{"compound": "Li2AtBr", "space_group": "P3m1", "method": "r2SCAN+rVV10", "volume [Å³ per atom]": 30}